Calculated properties

Within PBE+D3(BJ), SnReS2Se2 in #156 is found to have an electronic density of states near the Fermi level (within about 0.2 eV) of 0.470 states/eV per atom.